Computed values

crystal, space group, system, method, remark, result
InCaCl₃, #63, -, r2SCAN+rVV10, -, cell length a 4.033 Å; b-axis length 13.26 Å; unit-cell edge length c 10.33 Å
Ga₄CaO₇, #15, "Ir_Ga (site 2 of 2), 1-in-8 replacement", DFT-r2SCAN, doubtful, calculated largest energy gap near the Fermi level 1.202 eV
Pt₈Y₂P, #8, "neutral Nᵢ, 33-atom cell, chemical potentials of the pure elements", DFT-r2SCAN, -, formation energy 1.42 eV
chromium disilicide (010), #70, 9.5 Å thick, DFT-r2SCAN, -, E_surf 1.89 J/m^2